Compound, Symmetry, Theory, Remark, net magnetization [μB/atom], experiment
potassium tellurate (K₂TeO₄), P2₁/c, DFT-r2SCAN, -, 0.00, -
Mg1 O5 Sn2, Cmcm, DFT-r2SCAN, -, 0.00, -
corundum-type indium oxide, R3̄c, r2SCAN+rVV10, -, 0.00, -
Ag16Cd7AuSi8O32, P1, DFT-r2SCAN, the magnetic order is undecided, 0.02, -
As6 Ca5 Ge2, Pbam, DFT-r2SCAN, -, 0.00, -
FeRe2O8, C2/m, DFT-r2SCAN, the magnetic order is undecided, 0.36, -
ReNi2, Immm, DFT-r2SCAN, -, 0.00, -
UNiSi, Pnma, DFT-r2SCAN, -, 0.00, -
Ge2 Se1 Te1, Pm, r2SCANh, -, 0.00, -
Sr3Ac2Sn4, P21/c, r2SCAN+rVV10, -, 0.00, -
anti-K2NiF4-type Ca₄P₂O, -, DFT-r2SCAN, -, 0.00, -
Pd5 V1, Cmmm, DFT-r2SCAN, -, 0.00, -
Er3Pd2CuIn3, P-62m, DFT-r2SCAN, 4f moments left out, 0.00, -
Cd7 Cu16 O32 Pd1, I4̄, r2SCAN+U, the magnetic order is undecided, 0.01, -
Ag2ZnSiSe4, Pc, DFT-HSE06, -, 0.00, -
Nb1 O8 V3, Cmmm, DFT-HSE06, the magnetic order is undecided, 0.33, -
Si1 Ta1 Zr1, Pnma, DFT-r2SCAN, -, 0.00, -
As1 La32 N31, Pm3̄m, DFT-r2SCAN, -, 0.00, -
N48 Ni1 W7 Zr24, Cm, DFT-r2SCAN, -, 0.00, -
Ni5O8, R-3m, r2SCAN+U+rVV10, -, 0.00, -
ilmenite-type magnesium metagermanate, -, r2SCAN+rVV10, -, 0.00, -
defect chalcopyrite CdGa2Te4, I-4, HSE06+D3, -, 0.00, -
gamma′-Ni3Al, Pm-3m, DFT-r2SCAN, -, 0.23, saturation moment per atom 0.0575 μB (L12)
Sr7Mn4GeSb4O24, P1, DFT-r2SCAN, -, 0.40, -